r2SCAN gives Ti<sub>5</sub>Cu (No. 65) a crystal density of 5.183 g/cm³, an average nearest-neighbor distance ⟨d<sub>NN</sub>⟩ of 2.810 Å, a unit-cell parameter a of 4.027 Å, a length of lattice vector b of 11.96 Å, a unit cell dimension c of 4.030 Å and an average distance from the Ti site to its first coordination shell of 2.982 Å. rev-vdW-DF2 predicts that SrGaN (No. 129) (uniaxial [100] strain of -2%) has an electronic density of states near the Fermi level (within about 0.2 eV) of 0.172 states/eV per atom, a strain energy per atom of 2.201 meV per atom and a stress along the uniaxial loading direction (positive for tension) of -1.885 GPa.